Simulation summary

Compound	Space group	Case	Functional	Remark	Surface energy [J/m²]
PdCu2Sn4	R-3m	(10-11) surface, 3.7 Å film	MACE-MPA-0 (machine-learned potential)	-	0.51
orthorhombic Au₂Al	Pnma	(100) surface, 10.2 Å film	hybrid DFT (HSE06)	doubtful: it includes the strain energy of another functional's geometry	1.20
orthorhombic Au₅Ag₆Sn	Immm	(001) surface, 6.1 Å film	DFT (r2SCAN)	-	1.07
hexagonal Ti₂Co₃Si	P6₃/mmc	(101̄0) surface, 8.3 Å film	hybrid DFT (HSE06)	doubtful: it includes the strain energy of another functional's geometry	2.85
tetragonal Ti₃Au₄Al	I4/mmm	(100) surface, 4.4 Å film	PET-OMat-S (machine-learned potential)	-	1.32
rhombohedral Sr₂IrZn	R3m	(112̄0) surface, 10.8 Å film	MACE-MPA-0 (machine-learned potential)	-	0.62
trigonal PrAl₂Si₂	P3̄m1	(101̄1) surface, 6.4 Å film	PBEsol+SOC	-	0.91
rhombohedral In₅N₃As₂	R3̄m	(112̄0) surface, 5.2 Å film	PET-OMat-S (machine-learned potential)	-	0.54